Relaxed structures from a DFT study of these cases:
- an O vacancy with added N near the interface of amorphous SiO2 on amorphous InGaZnO4
- an O vacancy near the interface of amorphous SiO2 on amorphous InGaZnO4

They can include metastable forms and reference structures, such as a clean host or a free molecule. Learned potentials proposed many of the starting structures, and made any amorphous part.

A periodic cell (Ga20In20NO149Si35Zn20, charge +1), relaxed in r2SCAN:
245
Lattice="11 0 0 0 11 0 0 0 26.3236" pbc="T T T"
O 6.912 4.509 0.027
Si 9.3 10.035 0.075
O 4.733 10.263 0.099
O 7.614 9.952 0.169
O 9.777 0.511 0.381
O 6.733 1.863 0.403
O 1.543 7.459 0.517
Zn 8.911 2.121 0.601
O 4.662 3.736 0.571
Zn 0.46 5.769 0.578
Ga 6.272 0.137 0.731
O 2.172 2.501 0.724
O 2.069 10.399 0.809
In 5.425 5.777 0.93
O 9.525 5.873 1.07
O 6.679 7.436 1.143
O 9.988 8.999 1.153
In 8.659 7.516 1.919
Ga 0.93 8.73 1.881
Zn 3.029 3.872 1.968
In 1.873 0.999 2.181
N 9.1 3.109 2.209
O 1.129 4.785 2.204
O 6.06 10.77 2.5
O 4.325 5.396 2.685
Zn 4.614 9.371 2.688
O 2.711 8.454 2.835
Ga 10.752 3.721 2.874
O 10.949 7.485 3.072
O 0.727 10.252 3.136
O 0.284 1.986 3.172
O 5.962 2.825 3.192
O 3.505 10.934 3.309
O 3.018 2.534 3.445
Zn 7.832 2.505 3.483
Zn 3.688 6.99 3.739
O 8.169 8.539 3.667
Ga 5.571 4.515 3.804
O 7.049 5.616 3.903
Zn 0.838 5.972 3.939
Zn 7.403 10.27 3.869
In 5.036 1.165 4.024
Ga 2.244 9.847 4.143
O 8.522 0.84 4.23
O 5.151 8.218 4.257
O 10.423 4.57 4.527
In 10.624 0.633 4.652
In 9.964 8.196 4.789
Zn 6.847 7.401 4.88
O 2.454 6.165 4.956
Ga 2.581 2.224 5.215
O 6.176 10.865 5.293
O 1.724 0.594 5.378
In 8.431 4.94 5.393
O 4.782 4.588 5.461
O 7.305 3.159 5.56
O 2.655 9.04 5.707
O 8.607 6.961 5.848
O 10.54 9.871 5.761
O 4.277 1.881 5.909
Zn 5.036 9.3 5.984
O 0.212 7.034 6.098
O 10.11 1.891 6.297
O 1.891 3.584 6.294
Ga 3.183 5.006 6.308
In 7.929 1.251 6.374
Zn 10.9 3.679 6.373
Ga 1.916 7.55 6.528
Ga 5.657 3.526 6.751
O 6.232 7.94 6.946
In 2.008 10.509 7.249
O 9.47 4.788 7.296
O 3.041 6.417 7.458
Ga 10.023 6.641 7.505
O 8.168 10.526 7.502
O 6.151 1.845 7.611
Zn 10.042 9.845 7.648
O 4.256 10.147 7.576
Ga 4.53 0.965 7.68
O 6.622 4.922 7.658
O 4.027 3.921 7.906
Ga 7.522 8.841 7.897
O 2.761 1.284 8.18
O 1.581 8.641 8.179
Zn 10.373 1.677 8.343
O 9.227 8.137 8.276
Zn 5.679 6.616 8.38
O 0.328 0.017 8.453
O 8.507 2.233 8.454
Ga 2.413 3.053 8.455
Ga 7.975 4.039 8.616
O 0.57 3.268 8.735
O 0.378 6.168 8.771
Ga 6.845 1.465 9.415
In 2.294 6.976 9.411
O 4.362 7.635 9.498
O 6.853 9.078 9.612
O 5.053 0.716 9.68
Ga 10.786 4.691 9.66
In 4.772 9.613 9.758
O 6.64 3.297 9.931
Zn 4.859 4.121 9.854
O 8.952 4.925 9.929
Zn 0.938 9.655 9.977
O 3.146 3.043 10.245
O 6.269 6.085 10.425
O 3.478 5.566 10.581
O 2.849 10.127 10.729
O 10.319 10.34 10.824
O 7.688 0.693 10.864
In 8.379 9.603 10.916
In 3.145 1.132 10.969
O 1.387 8.017 11.089
Ga 7.923 5.858 11.217
O 0.541 4.982 11.322
Ga 4.773 6.736 11.325
O 9.777 2.535 11.398
Zn 2.37 4.272 11.532
O 8.951 7.321 11.656
Ga 10.577 0.907 11.801
In 7.75 2.669 11.818
O 1.274 1.611 11.948
O 4.763 8.508 12.039
O 5.715 2.509 12.352
In 0.149 6.912 12.353
Zn 10.581 3.843 12.611
O 7.611 4.654 12.582
In 2.697 8.942 12.733
O 7.577 9.476 12.841
O 3.605 1.106 13.047
O 4.567 5.722 13.073
O 9.916 0.063 13.374
O 2.189 6.87 13.387
Si 5.106 1.53 13.531
O 2.45 4.169 13.458
Ga 5.75 9.193 13.536
O 10.231 5.508 13.635
Zn 8.513 7.893 13.566
O 5.931 0.132 13.66
Zn 7.91 0.21 13.71
O 10.407 8.404 13.675
O 1.362 10.188 13.74
In 5.962 4.237 13.891
Si 3.113 5.624 13.897
In 1.891 2.022 13.98
O 8.209 2.104 13.996
O 10.848 2.684 14.133
Si 10.827 9.903 14.124
O 6.635 7.742 14.389
O 4.071 9.214 14.507
O 5.098 2.545 14.766
Si 9.455 2.552 14.968
Si 9.756 5.457 15.183
O 8.651 6.657 15.399
O 9.075 4.033 15.517
O 6.36 5.293 15.542
O 3.425 5.642 15.483
Si 6.996 6.73 15.624
O 10.35 10.041 15.68
O 2.121 2.022 15.954
O 0.034 5.68 16.126
Si 4.041 9.685 16.081
O 9.702 1.552 16.207
O 5.371 10.583 16.272
O 2.729 10.516 16.494
O 7.885 10.757 16.466
Si 9.489 0.009 16.645
Si 3.591 5.107 17.012
O 6.641 7.412 17.04
Si 2.464 1.004 17.128
O 4.398 3.731 17.057
O 4.202 8.449 17.093
Si 6.5 0.175 17.243
O 6.306 1.776 17.384
O 2.091 4.935 17.622
Si 0.576 5.498 17.627
Si 4.959 2.518 17.936
Si 5.248 7.496 17.874
O 3.782 1.408 18.001
O 4.452 6.101 17.966
O 1.253 0.948 18.196
O 9.923 10.752 18.169
O 0.558 6.982 18.282
O 10.588 4.529 18.477
O 6.448 10.529 18.729
Si 10.915 0.704 19.036
O 10.06 2.057 19.287
O 5.721 8.07 19.323
O 5.353 3.077 19.413
O 2.592 8.088 19.607
Si 1.143 7.368 19.723
Si 10.339 3.566 19.752
Si 5.848 9.597 19.899
O 4.322 9.956 20.328
O 0.286 0.025 20.445
O 3.123 4.005 20.434
O 0.152 8.389 20.494
O 1.328 6.018 20.584
O 0.654 3.5 20.68
Si 4.704 3.838 20.663
O 9.117 4.113 20.693
O 5.271 5.348 20.863
Si 3.32 8.812 20.867
Si 1.772 4.561 21.092
Si 0.601 9.716 21.321
O 6.701 9.754 21.258
O 2.167 9.561 21.718
O 4.049 7.649 21.75
O 4.963 2.998 22.023
Si 5.013 6.392 22.069
Si 8.823 3.937 22.271
O 6.478 6.939 22.439
O 7.546 2.994 22.522
O 1.921 4.687 22.695
O 10.807 9.819 22.706
O 8.901 8.005 22.825
Si 6.726 10.339 22.785
O 6.054 0.81 22.887
Si 6.107 2.409 22.991
O 10.162 3.395 23.001
O 8.534 5.369 23.047
O 8.307 10.571 23.11
Si 7.858 6.853 23.222
O 4.376 5.548 23.331
Si 9.42 9.446 23.391
Si 2.933 5.025 23.89
O 6.056 9.344 23.851
O 5.794 2.885 24.517
Si 10.574 3.396 24.568
O 2.366 6.294 24.748
O 0.751 2.325 24.823
O 2.992 3.658 24.78
O 7.601 6.903 24.84
O 9.682 9.363 24.979
O 2.995 0.887 25.143
O 2.835 9.047 25.084
O 10.883 4.894 25.181
O 9.137 3.106 25.315
Si 2.263 2.342 25.428
In 8.71 5.232 25.607
In 6.19 8.424 25.64
Si 2.757 7.536 25.714
Si 3.142 10.436 25.906
Si 5.965 3.184 26.093
O 4.311 7.253 26.206

A periodic cell (Ga20In20NO149Si35Zn20, charge +2, net moment 1 μB), relaxed in r2SCAN:
245
Lattice="11 0 0 0 11 0 0 0 26.3236" pbc="T T T"
O 6.9 4.519 0.014
Si 9.314 10.058 0.066
O 7.623 9.953 0.155
O 4.698 10.252 0.186
O 9.756 0.537 0.411
O 6.704 1.864 0.37
O 1.558 7.448 0.534
Zn 8.817 2.119 0.556
O 4.651 3.748 0.581
Zn 0.459 5.77 0.593
Ga 6.274 0.133 0.723
O 2.153 2.487 0.752
O 2.029 10.379 0.831
In 5.431 5.787 0.932
O 9.539 5.926 1.062
O 10.006 9.021 1.138
O 6.676 7.456 1.157
In 8.669 7.552 1.906
Ga 0.943 8.753 1.865
Zn 3.042 3.869 1.963
In 1.887 0.994 2.209
N 9.105 3.09 2.198
O 1.129 4.756 2.217
O 6.085 10.81 2.508
Zn 4.62 9.395 2.637
O 4.337 5.417 2.691
O 2.727 8.462 2.833
Ga 10.767 3.655 2.893
O 10.971 7.502 3.075
O 6.022 2.859 3.189
O 0.738 10.257 3.169
O 3.513 10.936 3.32
O 0.475 2.033 3.376
O 3.173 2.548 3.459
Zn 7.854 2.471 3.521
Zn 3.706 7.01 3.733
O 8.193 8.56 3.678
Ga 5.58 4.534 3.799
O 7.059 5.634 3.918
Zn 0.853 5.959 3.886
Zn 7.41 10.283 3.873
In 5.035 1.212 3.995
Ga 2.266 9.828 4.148
O 5.169 8.257 4.24
O 8.559 0.828 4.271
O 10.415 4.563 4.53
In 10.669 0.615 4.697
In 9.988 8.191 4.794
O 2.454 6.174 4.946
Zn 6.858 7.419 4.86
Ga 2.588 2.23 5.182
O 6.187 10.911 5.291
O 1.779 0.588 5.43
In 8.441 4.954 5.38
O 4.804 4.609 5.466
O 7.316 3.16 5.605
O 2.7 9.026 5.718
O 10.623 9.84 5.787
O 4.298 1.904 5.937
O 8.617 6.976 5.875
Zn 5.032 9.312 5.961
O 0.213 7.016 6.12
O 10.104 1.885 6.335
O 1.902 3.572 6.301
Ga 3.19 5.007 6.286
In 7.92 1.248 6.4
Zn 10.901 3.682 6.354
Ga 1.923 7.535 6.501
Ga 5.661 3.515 6.742
O 6.228 7.951 6.93
O 9.446 4.773 7.306
In 2.055 10.502 7.257
O 3.043 6.41 7.452
Ga 10.017 6.633 7.519
O 8.223 10.501 7.453
O 4.297 10.171 7.579
Ga 4.56 0.988 7.672
O 6.174 1.859 7.681
O 6.59 4.899 7.718
Zn 10.083 9.819 7.655
O 4.026 3.918 7.895
Ga 7.538 8.843 7.859
O 1.581 8.64 8.18
O 2.804 1.27 8.28
Zn 10.38 1.673 8.335
Zn 5.667 6.635 8.349
O 9.225 8.129 8.322
Ga 2.41 3.063 8.424
O 0.363 0.028 8.451
O 8.511 2.212 8.547
Ga 7.991 4.034 8.607
O 0.571 3.258 8.729
O 0.364 6.15 8.792
In 2.285 6.961 9.394
Ga 6.865 1.473 9.527
O 4.352 7.662 9.478
O 6.864 9.146 9.569
Ga 10.795 4.66 9.693
O 5.099 0.712 9.758
Zn 4.86 4.15 9.783
In 4.789 9.624 9.766
O 8.952 4.911 9.946
Zn 0.942 9.629 9.943
O 6.63 3.308 10.018
O 3.143 3.075 10.234
O 6.297 6.173 10.391
O 3.523 5.581 10.546
O 2.838 10.111 10.716
O 10.277 10.318 10.705
In 3.088 1.131 10.827
In 8.419 9.443 10.875
O 7.743 0.769 11.05
O 1.388 8.026 11.083
Ga 7.94 5.927 11.165
O 0.607 4.995 11.312
Ga 4.781 6.786 11.28
O 9.873 2.634 11.38
Ga 10.492 0.91 11.642
Zn 2.467 4.295 11.557
O 8.99 7.357 11.63
In 7.861 2.848 11.824
O 1.234 1.476 11.867
O 4.766 8.541 12.03
In 0.182 6.893 12.35
O 5.742 2.632 12.499
O 7.595 4.793 12.58
Zn 10.874 3.803 12.687
In 2.698 8.98 12.712
O 7.54 9.422 12.775
O 3.604 1.094 12.933
O 4.537 5.819 13.058
O 9.903 0.058 13.247
Zn 7.881 0.283 13.303
O 2.391 4.284 13.446
O 2.173 6.979 13.427
Si 5.063 1.483 13.482
Ga 5.747 9.184 13.548
O 5.923 0.138 13.63
O 10.276 5.483 13.617
Zn 8.519 7.903 13.586
O 10.425 8.421 13.625
In 5.949 4.422 13.838
O 1.331 10.268 13.793
In 1.729 1.503 13.937
O 8.22 2.118 13.898
Si 3.076 5.695 13.899
Si 10.76 9.927 14.082
O 10.882 2.582 14.169
O 6.638 7.78 14.458
O 4.045 9.255 14.497
O 5.105 2.612 14.668
Si 9.433 2.521 14.928
Si 9.777 5.436 15.157
O 9.075 4.016 15.45
O 8.673 6.648 15.355
O 3.455 5.688 15.473
O 6.378 5.305 15.56
O 10.243 10.059 15.611
Si 7.03 6.742 15.665
O 2.392 1.871 15.777
O 0.033 5.643 16.126
Si 4.035 9.649 16.1
O 9.584 1.534 16.185
O 5.317 10.616 16.273
O 2.709 10.413 16.605
O 7.827 10.689 16.579
Si 9.413 10.992 16.645
O 4.398 3.702 16.971
Si 3.604 5.102 16.986
O 4.276 8.378 17.044
Si 2.502 0.969 17.096
O 6.711 7.359 17.113
Si 6.443 0.167 17.284
O 6.273 1.778 17.371
O 2.106 4.913 17.59
Si 0.583 5.46 17.628
Si 4.938 2.53 17.934
Si 5.285 7.451 17.902
O 1.189 1.091 18.02
O 3.762 1.418 18.025
O 4.485 6.052 17.97
O 9.963 10.736 18.13
O 0.55 6.941 18.282
O 10.614 4.472 18.474
O 6.323 10.555 18.775
Si 10.948 0.717 18.968
O 10.053 2.022 19.309
O 5.696 8.064 19.348
O 5.32 3.139 19.384
O 2.557 8.023 19.647
Si 1.085 7.342 19.74
Si 10.351 3.533 19.766
Si 5.777 9.589 19.942
O 0.462 0.008 20.313
O 3.116 4.103 20.424
O 4.247 9.912 20.375
O 0.093 8.397 20.459
O 1.21 6.003 20.631
O 0.67 3.459 20.692
Si 4.69 3.882 20.658
O 9.127 4.098 20.694
O 5.311 5.364 20.891
Si 3.266 8.753 20.917
Si 1.744 4.565 21.114
Si 0.578 9.723 21.272
O 6.639 9.756 21.293
O 4.02 7.609 21.796
O 2.101 9.473 21.775
O 4.932 3.006 21.995
Si 5.017 6.381 22.112
Si 8.811 3.947 22.271
O 7.518 3.021 22.52
O 6.463 6.971 22.494
O 10.699 9.948 22.588
O 1.918 4.668 22.714
O 8.897 8.041 22.834
Si 6.652 10.357 22.816
O 6 0.836 22.885
Si 6.074 2.434 22.978
O 10.142 3.395 23.014
O 8.539 5.393 23.027
Si 7.87 6.873 23.229
O 8.223 10.587 23.167
O 4.383 5.511 23.357
Si 9.389 9.503 23.374
Si 2.93 5.007 23.91
O 5.957 9.387 23.891
O 5.759 2.915 24.502
Si 10.57 3.406 24.577
O 0.729 2.318 24.844
O 2.972 3.643 24.807
O 2.369 6.285 24.755
O 7.628 6.927 24.851
O 9.733 9.442 24.952
O 2.83 9.042 25.104
O 2.977 0.873 25.18
O 10.888 4.896 25.194
O 9.12 3.135 25.315
Si 2.24 2.329 25.451
In 8.715 5.256 25.629
In 6.19 8.415 25.637
Si 2.761 7.525 25.721
Si 3.121 10.422 25.937
Si 5.941 3.202 26.077
O 4.319 7.249 26.203

A periodic cell (Ga20In20NO149Si35Zn20, charge +3), relaxed in r2SCAN:
245
Lattice="11 0 0 0 11 0 0 0 26.3236" pbc="T T T"
Zn 0.853 5.873 0.009
Si 9.339 9.904 0.064
O 7.653 9.918 0.182
O 9.847 0.395 0.296
O 6.815 1.824 0.343
O 1.58 7.676 0.442
O 4.716 3.68 0.566
O 2.206 2.549 0.676
O 2.275 10.508 0.732
Ga 6.298 0.099 0.772
In 5.387 5.744 0.89
O 9.416 5.823 1.106
O 6.689 7.373 1.062
O 9.974 8.913 1.203
O 1.11 4.976 1.714
Zn 2.824 3.976 1.996
In 8.558 7.51 1.973
Ga 0.874 8.646 1.973
In 1.965 1.018 2.085
Ga 10.38 4.716 2.214
O 6.012 10.704 2.51
N 9.634 2.9 2.638
O 4.266 5.35 2.647
O 10.492 2.03 2.742
Zn 4.538 9.382 2.821
O 2.596 8.527 2.91
O 0.708 10.446 3.059
O 5.965 2.782 3.189
O 10.909 7.484 3.168
O 3.481 0.026 3.366
O 2.44 2.626 3.433
Zn 7.833 2.438 3.635
Zn 3.574 6.959 3.705
O 8.076 8.454 3.736
Ga 5.528 4.491 3.792
O 7.009 5.576 3.925
O 10.116 4.85 4.043
Zn 7.289 10.161 3.977
In 5.106 1.115 4.113
Ga 2.167 9.974 4.2
O 8.427 0.693 4.27
Zn 0.671 5.98 4.311
O 5.055 8.123 4.266
In 10.526 0.545 4.625
O 2.43 6.048 4.915
In 9.852 8.188 4.868
Zn 6.75 7.309 4.967
Ga 2.47 2.247 5.242
O 6.016 10.71 5.335
O 1.605 0.608 5.386
In 8.436 4.884 5.411
O 4.739 4.546 5.457
O 7.279 3.126 5.559
O 2.591 9.081 5.727
O 10.576 9.829 5.799
O 4.188 1.875 5.858
O 10.007 2.071 5.913
O 8.584 6.899 5.924
Zn 4.89 9.194 6.035
O 0.204 6.996 6.092
Ga 3.149 5.005 6.341
O 1.841 3.578 6.41
In 8.05 1.313 6.471
Ga 1.858 7.628 6.611
Ga 5.633 3.542 6.778
Zn 10.878 3.369 6.932
O 6.207 7.907 6.957
O 9.481 4.753 7.299
In 1.905 10.56 7.315
O 2.999 6.458 7.444
O 8.156 10.496 7.432
Ga 9.982 6.62 7.517
Ga 4.505 0.917 7.637
O 6.122 1.826 7.58
O 6.646 4.91 7.648
O 4.178 10.11 7.624
Zn 10.022 9.894 7.713
O 4.029 3.95 7.927
Ga 7.504 8.836 7.899
O 2.751 1.299 8.135
O 1.505 8.677 8.21
O 9.222 8.143 8.266
O 8.562 2.232 8.444
Zn 5.716 6.598 8.43
Ga 2.425 3.047 8.492
O 0.236 0.108 8.553
Ga 7.97 4.024 8.645
O 0.387 6.174 8.747
O 0.545 3.227 8.846
Ga 6.744 1.466 9.409
Zn 10.195 1.569 9.37
In 2.304 6.986 9.441
O 4.368 7.612 9.505
O 6.854 9.083 9.617
O 5.002 0.707 9.67
Ga 10.806 4.743 9.689
In 4.76 9.594 9.782
O 6.638 3.284 9.92
Zn 4.861 4.117 9.895
O 8.972 4.889 9.948
Zn 0.915 9.669 10.07
O 3.153 3.019 10.266
O 6.293 6.063 10.445
O 3.488 5.552 10.594
O 7.699 0.679 10.748
O 2.843 10.119 10.764
O 10.312 10.399 10.921
In 3.186 1.119 11.042
In 8.358 9.618 10.97
O 1.379 7.997 11.105
O 9.837 2.348 11.306
O 0.568 4.961 11.339
Ga 7.945 5.816 11.256
Ga 4.794 6.715 11.351
Zn 2.4 4.26 11.563
O 8.972 7.282 11.682
In 7.767 2.541 11.848
O 1.33 1.613 12.028
O 4.789 8.496 12.034
Ga 10.68 0.823 12.099
O 5.722 2.436 12.329
In 0.179 6.888 12.408
Zn 10.588 3.792 12.558
O 7.661 4.544 12.563
In 2.731 8.925 12.765
O 7.611 9.463 12.893
O 3.625 1.058 13.109
O 4.612 5.696 13.076
O 2.236 6.853 13.388
O 2.492 4.167 13.486
Ga 5.782 9.158 13.546
Si 5.138 1.495 13.553
O 10.254 5.44 13.624
Zn 8.525 7.854 13.582
O 9.908 10.963 13.555
O 5.96 0.099 13.684
O 10.428 8.317 13.777
O 1.356 10.125 13.751
In 6.003 4.188 13.901
Si 3.168 5.622 13.919
Zn 7.904 0.118 14.013
O 8.248 2.058 13.995
O 10.854 2.592 14.034
In 1.986 2.085 14.058
Si 10.864 9.8 14.251
O 6.643 7.686 14.389
O 4.102 9.182 14.51
O 5.12 2.519 14.776
Si 9.505 2.513 14.956
Si 9.797 5.431 15.181
O 8.671 6.605 15.392
O 9.166 3.987 15.531
O 3.478 5.65 15.499
O 6.396 5.24 15.552
Si 7.018 6.683 15.631
O 10.439 9.951 15.819
O 2.054 2.02 16.035
O 0.085 5.715 16.096
Si 4.079 9.672 16.08
O 9.8 1.512 16.182
O 5.415 10.568 16.26
O 7.93 10.794 16.362
O 2.768 10.517 16.465
Si 9.545 10.993 16.674
Si 3.624 5.112 17.031
O 6.677 7.381 17.041
O 4.404 3.72 17.073
O 4.248 8.445 17.099
Si 6.546 0.177 17.213
Si 2.471 0.97 17.163
O 6.327 1.769 17.385
O 2.116 4.963 17.624
Si 0.617 5.566 17.607
Si 4.973 2.502 17.941
Si 5.291 7.49 17.882
O 3.802 1.387 18.008
O 4.487 6.1 17.989
O 1.282 0.821 18.249
O 0.631 7.058 18.243
O 9.86 10.806 18.231
O 10.595 4.634 18.459
O 6.573 10.5 18.68
Si 10.912 0.726 19.072
O 10.145 2.137 19.243
O 5.771 8.078 19.326
O 5.359 3.06 19.425
O 2.652 8.239 19.541
Si 10.343 3.653 19.713
Si 1.234 7.462 19.672
Si 5.954 9.609 19.874
O 4.447 10.031 20.323
O 3.094 3.932 20.439
O 0.204 0.086 20.521
O 1.503 6.118 20.524
O 0.229 8.441 20.482
O 9.065 4.139 20.621
O 0.603 3.665 20.712
Si 4.681 3.824 20.655
O 5.189 5.356 20.848
Si 3.378 8.93 20.819
Si 1.803 4.644 21.067
O 6.84 9.779 21.216
Si 0.639 9.767 21.331
O 4.059 7.73 21.702
O 2.227 9.694 21.666
O 4.952 3.012 22.037
Si 5.012 6.467 21.999
Si 8.792 3.947 22.192
O 6.509 6.971 22.296
O 7.55 2.975 22.482
O 1.961 4.804 22.682
O 8.938 7.994 22.748
O 10.881 9.778 22.752
Si 6.802 10.331 22.751
O 6.106 0.791 22.861
O 10.12 3.382 22.934
Si 6.115 2.39 22.95
O 8.499 5.364 22.995
Si 7.856 6.871 23.12
O 8.372 10.558 23.185
O 4.41 5.705 23.344
Si 9.475 9.393 23.387
O 6.113 9.301 23.767
Si 2.982 5.144 23.863
Si 10.632 3.531 24.447
O 5.854 2.852 24.495
O 0.834 2.513 24.746
O 7.58 6.928 24.745
O 3.057 3.812 24.796
O 2.365 6.38 24.799
O 10.812 5.103 24.924
O 3.072 1.023 25.031
O 2.94 9.17 24.962
O 9.694 9.19 24.985
Si 2.337 2.457 25.378
O 9.295 3.249 25.375
In 8.678 5.314 25.519
In 6.198 8.442 25.582
Si 2.823 7.714 25.674
Si 3.262 10.568 25.782
Zn 8.688 1.681 26.078
Si 6.003 3.178 26.062
O 4.335 7.333 26.199
O 4.857 10.356 26.23
O 6.949 4.501 26.314

A periodic cell (Ga20In20NO149Si35Zn20, charge +4, net moment 1 μB), relaxed in r2SCAN:
245
Lattice="11 0 0 0 11 0 0 0 26.3236" pbc="T T T"
O 6.869 4.604 0.03
O 9.906 0.59 0.104
O 7.702 9.993 0.155
O 1.555 7.666 0.35
O 6.708 1.927 0.474
Ga 6.263 0.158 0.621
O 4.641 3.818 0.611
O 2.219 2.537 0.651
O 2.136 10.41 0.667
Zn 8.751 1.854 0.851
In 5.366 5.848 0.945
O 6.558 7.564 1.131
O 10.053 9.132 1.065
O 9.437 6.083 1.266
In 8.499 7.885 1.747
Ga 0.927 8.873 1.707
O 1.282 5.19 1.779
Zn 2.947 4.034 1.873
In 2.023 1.014 2.006
O 10.698 3.28 2.039
O 5.952 10.819 2.393
Ga 10.761 5.856 2.571
N 0.097 2.447 2.722
O 4.252 5.533 2.715
Zn 4.528 9.463 2.667
O 2.562 8.627 2.805
O 8.822 1.245 2.878
O 10.959 7.662 3.02
O 0.706 10.542 2.951
O 6.03 3.097 3.219
O 3.47 0.044 3.344
O 2.788 2.641 3.299
Zn 7.604 10.654 3.465
Zn 3.322 7.027 3.624
O 8.157 8.817 3.57
In 5.005 1.394 3.827
Ga 5.529 4.729 3.869
Zn 7.753 2.473 4.041
O 6.987 5.838 3.962
Ga 2.11 9.998 4.111
O 10.057 5.242 4.201
O 4.911 8.311 4.206
In 10.4 0.596 4.343
Zn 6.684 7.657 4.645
O 6.786 0.803 4.81
In 9.88 8.133 4.757
Ga 2.433 2.368 5.099
O 2.295 6.336 5.098
O 1.428 0.812 5.231
Zn 0.623 5.266 5.26
O 4.684 4.67 5.519
In 8.318 5.277 5.535
O 9.531 1.988 5.58
O 10.618 9.866 5.555
O 4.096 1.817 5.729
O 2.448 9.199 5.728
O 7.223 3.494 5.773
O 8.299 7.42 5.918
O 1.705 3.806 6.011
Zn 4.535 8.877 6.044
O 0.017 6.99 6.322
Ga 3.116 5.113 6.407
Ga 1.727 7.694 6.6
In 7.7 1.315 6.663
Ga 5.589 3.656 6.808
O 5.89 7.702 6.827
O 7.959 10.255 6.844
In 1.54 10.72 7.117
Zn 10.48 2.477 7.228
Ga 4.393 0.965 7.443
Ga 7.428 8.601 7.426
Zn 9.805 9.966 7.383
O 9.07 5.189 7.525
O 4.358 10.147 7.452
O 2.785 6.528 7.56
O 5.911 1.974 7.672
O 10.768 0.556 7.944
O 3.768 3.952 7.864
Ga 10.023 6.747 7.912
O 2.641 1.24 8.072
O 6.284 4.861 8.12
O 1.31 8.879 8.147
O 8.704 2.472 8.184
O 9.189 8.332 8.411
Ga 2.357 2.986 8.59
Zn 5.777 6.779 8.617
O 0.554 3.327 8.691
Ga 7.913 4.069 8.705
O 0.258 6.162 9.152
O 6.696 8.658 9.22
Zn 9.534 1.057 9.419
In 4.707 9.51 9.503
In 2.283 6.765 9.562
O 4.825 0.567 9.71
Zn 4.963 4.191 9.691
O 4.24 7.556 9.655
O 7.828 0.192 9.757
Ga 10.776 4.518 9.89
Ga 6.441 1.314 10.032
Zn 0.976 9.41 10.04
O 6.699 3.159 10.093
O 8.934 4.639 10.218
O 3.195 2.886 10.278
In 8.367 9.223 10.456
O 3.608 5.409 10.63
O 6.326 6.109 10.585
O 10.368 10.3 10.606
O 2.798 9.941 10.734
In 3.101 0.941 10.941
O 9.726 2.056 11.129
O 1.432 7.849 11.183
Ga 7.958 5.834 11.336
Ga 4.793 6.685 11.441
O 0.657 4.761 11.483
Zn 2.574 4.117 11.616
O 9.082 7.254 11.572
Ga 10.674 0.672 11.88
In 8.023 2.871 11.936
O 6.365 1.428 11.982
O 1.35 1.375 12.053
O 4.789 8.416 12.174
In 0.181 6.774 12.411
O 7.545 9.454 12.418
O 7.555 4.7 12.736
In 2.773 8.848 12.795
O 3.853 0.804 12.918
O 4.57 5.723 13.173
Si 5.391 1.213 13.314
Zn 0.456 3.953 13.309
Zn 7.975 0.096 13.435
Zn 8.562 8.066 13.376
O 9.965 10.845 13.377
O 2.425 4.221 13.533
O 2.184 6.878 13.524
Ga 5.781 9.092 13.631
O 10.276 5.447 13.742
O 10.455 8.278 13.73
O 8.368 1.983 13.87
O 1.395 10.106 13.885
Si 3.123 5.643 14.01
O 6.096 10.913 14.007
In 1.971 1.252 14.063
In 6.003 4.412 14.125
O 10.98 2.381 14.188
O 5.346 2.55 14.162
Si 10.837 9.752 14.248
O 6.936 7.838 14.453
O 4.088 9.123 14.614
Si 9.529 2.407 14.953
Si 9.805 5.366 15.307
O 9.125 3.899 15.456
O 3.505 5.606 15.567
O 6.41 5.466 15.712
O 8.794 6.579 15.667
O 2.471 1.917 15.838
Si 7.18 6.848 15.777
O 10.322 9.92 15.76
O 9.644 1.419 16.206
O 0.154 5.414 16.172
Si 4.033 9.583 16.202
O 5.329 10.493 16.449
O 2.714 10.438 16.589
O 7.877 10.611 16.642
Si 9.463 10.902 16.739
O 4.52 3.653 17.005
Si 2.548 0.98 17.147
Si 3.7 5.038 17.088
O 6.688 7.576 17.117
O 4.153 8.319 17.18
Si 6.497 0.098 17.36
O 6.324 1.713 17.418
O 2.209 4.838 17.703
Si 0.679 5.376 17.699
O 1.204 1.121 18.017
Si 5.005 2.475 18
O 4.609 6 18.029
Si 5.287 7.462 17.959
O 3.798 1.394 18.094
O 0.638 6.908 18.228
O 10.007 10.715 18.23
O 10.687 4.453 18.59
O 6.411 10.538 18.867
Si 0.009 0.724 19.015
O 10.103 2.008 19.39
O 5.713 8.04 19.415
O 5.347 3.076 19.468
Si 1.126 7.349 19.696
O 2.612 8.001 19.657
Si 10.383 3.511 19.876
Si 5.816 9.567 19.997
O 0.611 0.029 20.327
O 3.124 4.134 20.395
O 0.133 8.426 20.378
O 4.289 9.897 20.439
O 1.195 6.009 20.594
Si 4.676 3.844 20.708
O 0.678 3.46 20.84
O 9.146 4.05 20.796
Si 3.304 8.721 20.941
O 5.354 5.296 20.98
Si 1.765 4.601 21.106
Si 0.629 9.713 21.245
O 6.699 9.739 21.328
O 4.056 7.572 21.818
O 2.121 9.402 21.808
O 4.773 2.978 22.084
Si 5.079 6.374 22.145
Si 8.72 3.899 22.341
O 7.341 3.095 22.484
O 10.692 9.954 22.516
O 6.508 6.969 22.556
O 1.984 4.784 22.692
O 8.932 8.004 22.776
Si 6.668 10.367 22.823
O 5.994 0.833 22.913
Si 5.971 2.43 23.018
O 8.545 5.355 23.095
O 9.857 3.169 23.232
O 8.231 10.561 23.225
Si 7.93 6.851 23.26
Si 9.409 9.467 23.309
O 4.455 5.574 23.452
Si 2.993 5.046 23.885
O 5.922 9.39 23.854
O 5.737 2.879 24.576
Si 10.445 3.338 24.721
O 0.73 2.385 24.832
O 2.995 3.7 24.78
O 2.357 6.286 24.801
O 7.729 6.974 24.9
O 2.909 9.115 24.884
O 9.778 9.334 24.88
O 2.99 0.942 25.013
O 10.76 4.951 25.032
Si 2.255 2.372 25.354
Si 2.803 7.663 25.607
In 6.18 8.431 25.56
Si 3.186 10.489 25.733
O 9.237 3.188 25.833
In 8.733 5.293 25.772
Si 5.944 3.254 26.127
O 4.314 7.323 26.142
Si 9.401 10.118 26.232
Zn 0.919 5.768 26.285
O 4.747 10.335 26.292
